compound, symmetry, functional, magnetic moment [μB/atom]
SiS, Pnma, r²SCAN+D4, 0.00